DFT results

Compound; Space group; Theory; Result
BiMg2O6Sb; R3; DFT-r2SCAN; "maximum e33 over all directions 0.28 C m⁻²; maximum longitudinal piezoelectric strain coefficient 2.6 pC/N; maximum shear piezoelectric response d_shear 6.4 pC/N; hydrostatic d coefficient magnitude 2.2 pC/N; highest longitudinal piezoelectric coefficient g 17.3 mV m/N; max. coupling kt² 0.2 %"
Al2MgSe4; I-4; r2SCAN+rVV10 and r2SCAN; "maximum e33 over all directions 0.22 C m⁻²; maximum longitudinal piezoelectric strain coefficient 3.7 pC/N; maximum shear piezoelectric response d_shear 9.2 pC/N; hydrostatic d coefficient magnitude 0.0 pC/N; highest longitudinal piezoelectric coefficient g 55.6 mV m/N; max. coupling kt² 0.9 %"
polar orthorhombic O2Zr; -; DFT-r2SCAN; "maximum e33 over all directions 1.52 C m⁻²; maximum longitudinal piezoelectric strain coefficient 3.3 pC/N; maximum shear piezoelectric response d_shear 8.6 pC/N; hydrostatic d coefficient magnitude 8.6 pC/N; highest longitudinal piezoelectric coefficient g 14.8 mV m/N; max. coupling kt² 2.9 %"
MnO8PbS2; P43212; r2SCAN+U and HSE06; "maximum e33 over all directions 0.00 C m⁻²; maximum longitudinal piezoelectric strain coefficient 0.0 pC/N; maximum shear piezoelectric response d_shear 3.4 pC/N; hydrostatic d coefficient magnitude 0.0 pC/N; highest longitudinal piezoelectric coefficient g 0.0 mV m/N; max. coupling kt² 0.0 %"
BLiO2; I-42d; DFT-r2SCAN; "maximum e33 over all directions 0.52 C m⁻²; maximum longitudinal piezoelectric strain coefficient 2.3 pC/N; maximum shear piezoelectric response d_shear 11.4 pC/N; hydrostatic d coefficient magnitude 0.0 pC/N; highest longitudinal piezoelectric coefficient g 32.9 mV m/N; max. coupling kt² 1.0 %"
Al2SbAs; I-42d; r2SCAN+rVV10 and r2SCAN; "maximum e33 over all directions 0.09 C m⁻²; maximum longitudinal piezoelectric strain coefficient 0.9 pC/N; maximum shear piezoelectric response d_shear 1.6 pC/N; hydrostatic d coefficient magnitude 0.0 pC/N; highest longitudinal piezoelectric coefficient g 9.0 mV m/N; max. coupling kt² 0.1 %"
ferroelectric orthorhombic HfO2; -; DFT-r2SCAN; "maximum e33 over all directions 1.36 C m⁻²; maximum longitudinal piezoelectric strain coefficient 2.9 pC/N; maximum shear piezoelectric response d_shear 6.5 pC/N; hydrostatic d coefficient magnitude 6.9 pC/N; highest longitudinal piezoelectric coefficient g 15.8 mV m/N; max. coupling kt² 2.6 %"
Bi2Ni4Sb2Zr3; I-42m; DFT-r2SCAN; "maximum e33 over all directions 0.09 C m⁻²; maximum longitudinal piezoelectric strain coefficient 0.8 pC/N; maximum shear piezoelectric response d_shear 1.6 pC/N; hydrostatic d coefficient magnitude 0.0 pC/N; highest longitudinal piezoelectric coefficient g 3.8 mV m/N; max. coupling kt² 0.0 %"
Zn5SeS4; I-4m2; DFT-r2SCAN; "maximum e33 over all directions 0.11 C m⁻²; maximum longitudinal piezoelectric strain coefficient 1.2 pC/N; maximum shear piezoelectric response d_shear 2.0 pC/N; hydrostatic d coefficient magnitude 0.0 pC/N; highest longitudinal piezoelectric coefficient g 15.1 mV m/N; max. coupling kt² 0.1 %"
Ag6Se8TaV; P-4m2; r2SCAN+rVV10 and r2SCAN; "maximum e33 over all directions 0.10 C m⁻²; maximum longitudinal piezoelectric strain coefficient 9.6 pC/N; maximum shear piezoelectric response d_shear 16.8 pC/N; hydrostatic d coefficient magnitude 0.0 pC/N; highest longitudinal piezoelectric coefficient g 172 mV m/N; max. coupling kt² 0.6 %"
In2S2Te2Zn; P1; r2SCAN+rVV10 and r2SCAN; "maximum e33 over all directions 0.30 C m⁻²; maximum longitudinal piezoelectric strain coefficient 5.8 pC/N; maximum shear piezoelectric response d_shear 9.7 pC/N; hydrostatic d coefficient magnitude 1.0 pC/N; highest longitudinal piezoelectric coefficient g 60.2 mV m/N; max. coupling kt² 1.3 %"
Cu3S3TeV; R3m; DFT-r2SCAN; "maximum e33 over all directions 0.17 C m⁻²; maximum longitudinal piezoelectric strain coefficient 3.1 pC/N; maximum shear piezoelectric response d_shear 5.4 pC/N; hydrostatic d coefficient magnitude 1.7 pC/N; highest longitudinal piezoelectric coefficient g 42.9 mV m/N; max. coupling kt² 0.5 %"
ordered CuAlTe1.5Se0.5; C2; r2SCAN+rVV10 and r2SCAN; "maximum e33 over all directions 0.03 C m⁻²; maximum longitudinal piezoelectric strain coefficient 0.5 pC/N; maximum shear piezoelectric response d_shear 0.8 pC/N; hydrostatic d coefficient magnitude 0.1 pC/N; highest longitudinal piezoelectric coefficient g 5.4 mV m/N; max. coupling kt² 0.0 %"
BaGaAlO4; C2; DFT-r2SCAN; "maximum e33 over all directions 0.94 C m⁻²; maximum longitudinal piezoelectric strain coefficient 10.1 pC/N; maximum shear piezoelectric response d_shear 15.3 pC/N; hydrostatic d coefficient magnitude 6.0 pC/N; highest longitudinal piezoelectric coefficient g 113 mV m/N; max. coupling kt² 8.6 %"
C3H9Cl3GaOP; Cc; r2SCAN+rVV10 and r2SCAN; "maximum e33 over all directions 0.21 C m⁻²; hydrostatic d coefficient magnitude 9.1 pC/N"
CuMg2AlSe4; I-42m; DFT-r2SCAN; "maximum e33 over all directions 0.20 C m⁻²; maximum longitudinal piezoelectric strain coefficient 3.4 pC/N; maximum shear piezoelectric response d_shear 7.2 pC/N; hydrostatic d coefficient magnitude 0.0 pC/N; highest longitudinal piezoelectric coefficient g 49.8 mV m/N; max. coupling kt² 0.6 %"